First-principles data

r²SCAN+rVV10 gives GaMe3 adsorbed on amorphous SiO2 with 4.1 F per nm² (coverage 0.69 × 10¹⁴ cm⁻², molecular state) (remark: one small patch, and a learned potential made the glass; the surface is metastable, as it has a lower form) a distortion energy of the surface on adsorption of 0.02 eV, an energy cost of distorting the adsorbate from its free geometry to its adsorbed geometry of 0.03 eV, an interaction energy between the deformed adsorbate and the deformed surface of -0.61 eV and an E_c^nl contribution to E_ads of -0.40 eV.